With B3LYP, we obtain for Ba2ZrON2 (P4/nmm) a net spin moment of 0.0 μB per atom.